Simulation summary

crystal & case & theory & remark & isotropic ¹³C hyperfine coupling constant [MHz] & anisotropic ¹³C HFC A$_{aniso}$ (A∥ = A$_{iso}$ + 2A_aniso) [MHz] \\
\hline
4H-silicon carbide & O$_{i}$-O$_{i}$, 4H polytype, charge -1, spin 1/2, about C1 symmetry, nucleus: C with 4 Si at 1.87 to 1.92 Å, 4.56 Å from the atom with the most spin & r2SCAN on HSE06 geometries & this charge is never the stable one; in a test radical the isotropic part was over 25% off the all-electron value & 24.5 & 6.96 \\
diamond (carbon) & Cl$_{C}$ defect, charge +1, spin 1, about C2v symmetry, nucleus: C with 4 C at 1.52 to 1.55 Å, 2.26 Å from the atom with the most spin, mean of 2 alike & r2SCAN on HSE06 geometries & in a test radical the isotropic part was over 25% off the all-electron value & 15.1 & 1.22 \\